Computed values

We ran PBEsol on HSE06 geometries on the (V_Hf–V_O) defect complex in monoclinic HfO2 (charge -1, spin 1/2, on the O site with 3 Hf at a mean 2.08 Å, about C1 symmetry, nucleus: Hf with 7 O at 2.01 to 2.26 Å, 2.12 Å from the atom with the most spin) (remark: this charge is never the stable one; the isotropic part lacks core polarization) and found that its isotropic hyperfine coupling constant of ¹⁷⁷Hf is -19.6 MHz and its ¹⁷⁷Hf anisotropic hyperfine parameter b (A∥ = a + 2b) is -0.55 MHz. We ran transition-state theory on optB88-vdW//r2SCAN+rVV10 on the reaction O-H* + Mo(cht)(CO)3 → O-Mo(CO)3(cht·H)* (Mo(cht)(CO)3 = tricarbonyl(cycloheptatriene)molybdenum) on amorphous TiO2 with 4.1 OH per 100 Å² of surface (1.46 nm² cell, gas at 10 Pa) (remark: r2SCAN+rVV10 missed its lab check on sticking probabilities; one patch of a glass that a learned potential made) and found that its Arrhenius activation energy Ea with the adsorbed state as initial state, T = 250 °C is 0.64 eV, its log k (base 10, k in s⁻¹) for the surface reaction from the adsorbed state at 250 °C is 5.6, its base-10 logarithm of the reverse rate coefficient in s⁻¹ at 250 °C is 7.6 and its base-10 logarithm of the per-site forward rate in s⁻¹ at 250 °C, assuming no reverse reaction is 1.7. We ran binary-encounter-Bethe (BEB) theory on Hartree-Fock orbitals with an ωB97M-V threshold on gaseous SF3 (name: sulfur trifluoride) (remark: not checked against measurements) and found that its Maxwellian electron-impact ionization rate coefficient at Te = 2 eV is 2.7e-17 m³/s, its Maxwellian electron-impact ionization rate coefficient at Te = 3 eV is 3e-16 m³/s, its Maxwellian electron-impact ionization rate coefficient at Te = 5 eV is 2.9e-15 m³/s and its Maxwellian electron-impact ionization rate coefficient at Te = 10 eV is 2.2e-14 m³/s. When the breaking of the Si-O bond in a cluster model of SiO2, Si(OH)3-OSi(OH)3, on reaction with OH⁻ in the aqueous phase (6 further explicit waters, etchant at 1 mol/L, associative path) is calculated with ωB97M-V/C-PCM//B3LYP-D4 (remark: this method missed its lab check; the change with temperature is unreliable), the lg(k/s⁻¹) per bond from Eyring theory at 80 °C and c(etchant) = 1 mol/L is 3.8. We ran r2SCAN on an O atom (bonded to 1 In, 2 Ga and 1 Zn; to 1 In, 1 Ga and 1 Zn without the defect; 3.65 Å from the defect) at an O vacancy (charge +2; the missing O was bonded to 3 Ga; nearest metals Ga at 1.7 Å, Ga at 1.9 Å, Zn at 3.1 Å, Zn at 3.3 Å and Ga at 3.4 Å) in amorphous In-Ga-Zn oxide (In:Ga:Zn = 1:3:2) (remark: such values missed their lab check; a learned potential made the glass; includes a lasting rearrangement of the glass) and found that its electric quadrupole coupling constant C_Q of the O-17 nucleus is 4.31 MHz and its quadrupolar asymmetry parameter ηQ is 0.43. When wurtzite Al0.67Sc0.33N with Ca on 8.33% of the cation sites and O on 8.33% of the anion sites (stress-free, one quasi-random Al28Sc16Ca4N44O4 cell, uniform polarization reversal through the layered hexagonal structure) is calculated with PBEsol (remark: not checked against measurements), the ΔEsw (switching barrier) is 67.0 meV per formula unit, the energy of the switched state relative to the initial state, with the dopant sites unchanged is 13.0 meV per formula unit and the Ps along c (ΔP/2) is 97.0 μC/cm². We ran r2SCAN with semicore states on an O atom (bonded to 3 Ga at 1.83 to 2.00 Å) in a-Ga-Zn-O (cation ratio Ga:Zn = 5:1) (defect-free, quenched sample 1) (remark: such values missed their lab check; a learned potential made the glass) and found that its electric quadrupole coupling constant C_Q of the O-17 nucleus is 3.73 MHz. We ran r2SCAN+rVV10 on the reaction Cl* + H* → HCl(g) (recombinative desorption; both atoms leave one Si atom) with both atoms from the first of two neighbouring top atoms that aren't dimerised (SiH-Cl and GeH-H) on hydrogen-passivated (2×1) reconstruction of the silicon (001) surface, outside the reaction site (2.36 nm² cell) (remark: not checked against measurements) and found that its overall reaction energy, products separated is 2.35 eV, its E_rxn, adsorbed final state, no desorption is 2.09 eV and its desorption energy of the gas-phase product is 0.26 eV. When w-AlN:B with B at 8.33% of cation sites, located in every other (0001) cation plane (stress-free, Al44B4N48 cell, uniform polarization reversal through the layered hexagonal structure) is calculated with LDA (remark: not checked against measurements), the ΔEsw (switching barrier) is 238.6 meV per formula unit and the energy of the switched state relative to the initial state, with the dopant sites unchanged is 0.0 meV per formula unit. We ran harmonic transition-state theory on optB88-vdW//rev-vdW-DF2 on BH2Cl* dissociation to BHCl* + H* at the (110) surface of molybdenum (remark: the same calculation in rev-vdW-DF2 missed its lab check on barriers) and found that its 200 °C forward rate constant, log10(k/s⁻¹) is 9.0, its 300 °C forward rate constant, log10(k/s⁻¹) is 9.9, its 400 °C forward rate constant, log10(k/s⁻¹) is 10.5, its log10 of the reverse rate constant in s⁻¹ at 300 °C, per site at unit coverages is 8.5 and its log10 of the reactive sticking coefficient at 300 °C is 0.0. When Nb vacancy in Al3Nb (I4/mmm) (D022 structure) is calculated with PBEsol + transition-state theory with r2SCAN vibrations (remark: the same calculation in r2SCAN missed its lab check on diffusion in compounds; a lower path may exist), the log₁₀(Dd / cm² s⁻¹) of the defect itself at 300 °C, perpendicular to the c axis is -38.2. We ran HSE06 on r2SCAN geometries on an O atom (bonded to 1 In and 2 Ga; 2.42 Å from the defect) at an O vacancy (charge 0; the missing O was bonded to 3 In and 1 Ga; nearest metals In at 1.5 Å, In at 2.1 Å, Ga at 2.5 Å, In at 2.8 Å and Ga at 3.5 Å) in amorphous InGaZnO4 (remark: such values missed their lab check; a learned potential made the glass) and found that its electric quadrupole coupling constant C_Q of the O-17 nucleus is -3.83 MHz. We ran rev-vdW-DF2 on the reaction SiBr* + H* → HBr* + Si* on Si/Ti-terminated C54-TiSi2(131) (axes a < b < c) (remark: not checked against measurements) and found that its ΔEr (each adsorbed species calculated separately) is 0.72 eV. We ran HSE06-D3(BJ)//r2SCAN+rVV10 on the reaction O-H* + MoO2Br2 → O-MoOBr2(OH)* on amorphous SiO2 with 4.1 OH per 100 Å² of surface (1.45 nm² cell) (remark: r2SCAN+rVV10 missed its lab check on barriers; one patch of a glass that a learned potential made; the slab has a lower form) and found that its Ea from the adsorbed state is 0.89 eV and its transition-state level, with the zero of energy at the separated reactants is -0.25 eV. We ran r2SCAN+rVV10 on a surface W atom (bonded to 10 W, and to Cl of the adsorbate; level with the adsorbate-free surface's top heavy atom; one of 2 alike) beside reacted HCl (split into Cl (on W) and H (on W)) on bare W(110) (coverage 0.88 per nm²) (remark: other products may be lower) and found that its d_min(W–W) is 2.67 Å, its longest W-W bond distance is 3.18 Å and its W–Cl(ads) bond length is 2.48 Å. When Cu on Zr's site in monoclinic ZrO2 (P21/c) (charge 0, spin 1/2, about C1 symmetry, nucleus: Zr with 7 O at 2.08 to 2.18 Å, 2.08 Å from the atom with the most spin) is calculated with DD-PBE0 on HSE06 geometries (remark: hardly checked against measurements for such a metal; the isotropic part is numerically unsure by about 3 MHz; the isotropic part lacks core polarization), the ⁹¹Zr isotropic hyperfine coupling constant is 12.7 MHz.